{"formula": "Si(100)-(2×1):H with H–Si–Si–H dimers", "case": "C atom (in C8H11O2Si; bonded to H and 2 C; one of 5 alike) of the adsorbed product of the step Si-H* + SiPh(OMe)3 → Si-SiPh(OMe)2* + MeOH, coverage 0.85 per nm²", "xc": "r2SCAN ΔSCF on r2SCAN+rVV10 geometries", "remark": "not checked against measurements; the product may have lower forms", "initial-state part of the C 1s shift (relative to C bonded to H and 2 C in gaseous SiPh(OMe)3, a mean over 2 such atoms) [eV]": 0.35}
{"formula": "Mo–N bond cleavage in MoO2(OH)-NHMoO2OH (a cluster model of an oxidized molybdenum nitride surface) by HF in aqueous solution", "case": "3 further explicit waters, etchant at 1 mol/L, a path on which the metal first binds the new group", "xc": "ωB97M-V/C-PCM//B3LYP-D4", "remark": "this method missed its lab check; the metal has fewer neighbors than in many solids, so may react far more easily than its film; the metal may hold too few waters; ωB97M-V's barriers on metals are below measured ones; forms with a further bridge, which can be much lower, were left out", "ΔG‡(25 °C, largest rise from reactants or any earlier minimum) [kJ mol⁻¹]": 18.4, "log10 k (Eyring, per bond, k in s⁻¹, 25 °C, 1 M etchant)": 9.6}
{"formula": "Ag at the (20-21)[1-210] symmetric tilt grain boundary of hcp Ru", "case": "one solute atom per 0.72 nm²", "xc": "PBEsol", "remark": "only its sign in r2SCAN was checked against measurements", "ΔW_sep per solute atom (Rice-Wang), solute at the most stable site of either fracture surface, negative for embrittlement [eV]": -1.15}
{"formula": "amorphous Ga-Zn oxide (Ga:Zn = 1:1)", "case": "Zn atom (bonded to 4 O; 3.50 Å from the defect) at an O vacancy holding one H (charge -1; as H on metal; the missing O was bonded to 2 Ga and 1 Zn; nearest metals Ga at 1.2 Å, Ga at 1.8 Å, Zn at 2.1 Å, Ga at 3.4 Å and Ga at 3.7 Å)", "xc": "HSE06 on r2SCAN geometries", "remark": "such values missed their lab check; a learned potential made the glass; metals trap two of the electrons", "⁶⁷Zn NQCC (C_Q) [MHz]": 19.2}
{"formula": "pristine Mo(110)", "case": "band of the skeletal bend at C bonded to three C and Ru (the 2nd highest in wavenumber of 3 such; 2 modes per cell) at the reacting site after the step Ru(dmbd)(CO)3 → Ru(dmbd)(CO)2* + CO* (dmbd = 2,3-dimethylbutadiene), 1.1 nm² cell", "xc": "r2SCAN+rVV10", "remark": "such values missed their lab check in r2SCAN+rVV10; the product may have lower forms", "harmonic wave number of the lowest-energy mode in the band [cm-1]": 490, "maximum harmonic wavenumber among the band's modes [cm-1]": 497}
{"formula": "the reaction AlH(CH3)2* → Al(CH3)2* + H* on Al/Rh-terminated RhAl(110) precovered with 15.8 Al per nm²", "case": "1.01 nm² cell", "xc": "r2SCAN+rVV10//rev-vdW-DF2", "remark": "this method puts whole depositions too far uphill; the surface itself rearranges", "reaction energy for separately adsorbed reactants and products [eV]": 0.28}
{"formula": "hydroxylated rutile SnO2(110) with 4.7 on-top OH and 4.7 bridging OH per square nanometre", "case": "reaction O-H* + InMe3 → O-InMe2* + CH4 (first ligand exchange), 1.29 nm² cell", "xc": "RPBE//r2SCAN+rVV10", "remark": "not checked against measurements; sensitive to the slab's thickness", "reactant adsorption energy (negative if bound) [eV]": 0.16}
{"formula": "Si(OEt)4 adsorbed on fluorinated bixbyite Y2O3(111), with 3.1 bridging F per nm²", "case": "coverage 0.52 per nm², intact", "xc": "RPBE-D3//r2SCAN+rVV10", "remark": "not checked against measurements", "adsorption energy E_ads (negative = exothermic) [eV]": -1.79}
{"formula": "bare InP(110)", "case": "Si atom (in Cl5Si2; bonded to 3 Cl and Si) of reacted Si2Cl6 (split into Cl5Si2 (on P) and Cl (on In)), coverage 0.68 per nm²", "xc": "PBEsol ΔSCF on r2SCAN+rVV10 geometries", "remark": "its lab check passed, but had no case like this; other products may be lower", "Si 2p3/2 core ionization energy (relative to the vacuum level of the surface with no adsorbate, calibrated using one experimental peak) [eV]": 107.72}
{"formula": "Zr(NMe2)4 adsorbed on α-cristobalite SiO2(101) with 4.9 F per nm²", "case": "coverage 0.61 per nm², intact", "xc": "RPBE-D3//r2SCAN+rVV10", "remark": "not checked against measurements; at best metastable, as a reacted form is lower in r2SCAN+rVV10", "adsorption energy E_ads (negative = exothermic) [eV]": -0.51}
{"formula": "reaction Ir(MeCp)(cod)* → Ir(cod)* + (MeCp)* on Ir(211) precovered with 7.7 CO per nm²", "case": "1.82 nm² cell, cod: 1,5-cyclooctadiene", "xc": "harmonic transition-state theory on optB88-vdW//rev-vdW-DF2", "remark": "the same calculation in rev-vdW-DF2 missed its lab check on clean surfaces' barriers; no saddle, and the path may rise further; may be too fast, as any rise to the separated fragments isn't counted", "lg(k_fwd/s⁻¹) at 200 °C": -1.4, "lg(k_fwd/s⁻¹) at 300 °C": 0.8, "lg(k_fwd/s⁻¹) at 400 °C": 2.3, "log10(sr) at 300 °C, with sr the reactive sticking coefficient without blocking by the layer": -6.1}
{"formula": "β-Ga2O3", "sg": "C2/m", "case": "Cl on O's site next to N on O's site, charge +1, spin 1/2, on the O site with 3 Ga at a mean 1.91 Å and the O site with 3 Ga at a mean 1.87 Å, about C1 symmetry, nucleus: N with 3 Ga at 1.89 to 1.93 Å, part of the defect and with the most spin", "xc": "HSE06", "¹⁴N HFC principal value Aii (lowest in magnitude) [MHz]": -7.32, "¹⁴N A-tensor eigenvalue of intermediate magnitude [MHz]": -7.50, "A(¹⁴N) principal value (largest in magnitude) [MHz]": 117, "core spin-polarisation contribution to the ¹⁴N Fermi contact term [MHz]": -42.1}